Computed values

bare Rh(111), surface Rh atom (bonded to H and 9 Rh, and to Si of the adsorbate; 0.1 Å above the adsorbate-free surface's top heavy atom; one of 4 alike) beside reacted Si2H6 (split into H2Si2 (on Rh) and 4 × H (on Rh)), coverage 1.01 per nm² | PBEsol ΔSCF on r2SCAN+rVV10 geometries (remark: its lab check passed, but had no case like this; other products may be lower) | core-level Rh 3d5/2 binding energy (from the Fermi level, calibrated to one measured line): 306.96 eV | core-level Rh 3d5/2 binding-energy shift (relative to the substrate's own line): -0.26 eV